At the r2SCAN + Landauer transport level, N at the Σ13 (510)[001] symmetric tilt grain boundary in fcc Cu (interstitial, 3.07 solute atoms per nm²) (remark: this method missed its lab check on pure metals' clean boundaries; may not be converged) shows a change in specific resistance relative to the clean grain boundary of 0.408 fΩ m², an area-specific resistance of 0.520 fΩ m², a mean electron reflection probability of 37.0 % and a Landauer conductance per unit cross-sectional area of 0.7114 ×10¹⁵ S/m².